Crystal	Space group	System	experimental value	Method	Remark	Result
copper zinc silicon sulfide	Pmn2_1	[001] axis strained by +1.5%, remaining dimensions unchanged	unstrained Cu2ZnSiS4 (orthorhombic, wurtzite-derived, Pmn21): band gap = 3.04 eV	DD-r²SCANH	-	calculated band-gap energy 2.72 eV
CaMn2O5	Pmmn	[001] axis strained by +3%, remaining dimensions unchanged	-	M06-SX	-	calculated band-gap energy 2.20 eV
CaPd2SiP	I4mm	under uniaxial strain of -1% in the [100] direction	-	MS0	-	N(E) within ~0.2 eV of EF 0.423 states/eV per atom
MoSi2-type Ti2Pd	I4/mmm	applied [100]–[001] shear of +2.25%	-	PBEsol+DMFT	-	largest persistent d-electron local moment in the paramagnet 0.092 Bohr magnetons; largest unscreened (instantaneous) d-shell local moment 1.665 Bohr magnetons; quasiparticle mass enhancement factor m*/mb 1.177
PdPtAuZn	I4/mmm	-	-	DFT (r2SCAN)	-	N(E) within ~0.2 eV of EF 0.312 states/eV per atom; VRH shear modulus G 45.05 GPa; Hill-averaged Young's modulus 124.8 GPa; C11 238.8 GPa; C12 126.6 GPa; C13 172.3 GPa
Y5Cu4Ga	P4/mmm	at 4 GPa	-	DFT (r2SCAN)	-	mean atomic volume 20.2 Å³/atom
H-type lanthanum disilicate	P-1	under uniaxial strain of -0.8% in the [010] direction	-	hybrid DFT (HSE06)	-	calculated band-gap energy 6.89 eV
Ca2BiSbO6	C2/m	-	-	DFT (PBEsol)	-	K0 136 GPa
Hf3TiP4	P-6m2	P-6m2-ordered, unlike-pair fraction 50%	-	DFT (r2SCAN)	-	formation energy -1.41 eV atom⁻¹
C13H12Cl2N2OZn	P-1	-	-	HSE06+D3	-	calculated band-gap energy 3.05 eV
CaCu2Al	R-3m	-	-	SevenNet-l3i5 (machine-learned potential)	-	VRH shear modulus G 26.88 GPa; Hill-averaged Young's modulus 69.70 GPa; C11 127.5 GPa; C12 54.17 GPa; C13 25.95 GPa; C33 74.88 GPa
Mg4WTe3O16	C2	-	-	GLLB-SC	doubtful	direction-averaged hole mass mh (harmonic mean) 6.223 m₀
Ba3Sr3SnPb2Ge3	C2	-	-	DFT (r2SCAN)	-	a-axis lattice constant 10.31 angstrom; b-axis length 12.24 angstrom; unit cell dimension c 6.790 angstrom; crystal density 5.645 g/cm^3; average nearest-neighbor distance ⟨dNN⟩ 3.159 angstrom; conventional-cell β 101.7 deg
MgWN2	P6_3/mmc	-	-	TASK	-	direction-averaged hole mass mh (harmonic mean) 0.357 m₀
Sr2NiTaO6	Fm-3m	ferromagnetic	-	r²SCAN+rVV10	-	N(E) within ~0.4 eV of EF 0.148 states/eV per atom; DOS spin polarization near EF 93.95 %; largest local spin magnetic moment μ_spin 1.027 Bohr magnetons
Sr3Hf2S7	I4/mmm	-	-	PET-OMat-S (machine-learned potential)	-	formation energy -1.78 eV atom⁻¹